First-principles data

With r2SCAN, we obtain for Ni4MgY2Ge3 (P-4m2) a calculated band gap of 0.00 eV.
With r²SCAN+U+rVV10, we obtain for CrCs2Cl6 (P63mc) a mean Bader charge on cesium atoms of 0.88 e, a mean Bader charge on chromium atoms of 1.78 e and a mean Bader charge on chlorine atoms of -0.59 e.
With r2SCAN, we obtain for Mo6Nb5Sc (Immm) a dNN(Nb–Mo) of 2.77 Å and a dNN(Sc–Mo) of 2.83 Å.
With r2SCAN, we obtain for Ni4MnLa (Cmmm) a compression modulus of 128 GPa.